Computed values

- hydroxylated monoclinic HfO2(-111), with 2.3 terminal OH and 2.3 bridging OH per nm², band of the Hf-O stretch of O bonded to three Hf and Mo (mixed with the Hf-O stretch of O bonded to Hf and Mo; Mo-O stretch of O bonded to three Hf and Mo; one mode per cell) at the reacting site before the step O-H* + O-MoO2Cl* → (O)2MoO2* + HCl (earlier: MoO2Cl2 binds at O-H and loses Cl as HCl), 1.3 nm² cell: GGA-PBEsol (remark: other bonds also changed, which the equation doesn't show) d_avg of the bonds involved in the stretching mode 2.169 angstrom
- atomic Al adsorbed on Al-terminated Al3Ta(110) precovered with 9.3 C per nm², A = 1.4 nm²: rev-vdW-DF2 (remark: the surface itself rearranges; the layer has a lower arrangement that the search missed; the search may have missed a lower arrangement of the layer; may include a further rebuilding of the surface) shortest adsorbate-surface Al-Al bond length 2.59 angstrom, shortest Al-Ta distance (adsorbate Al, surface Ta) 2.95 angstrom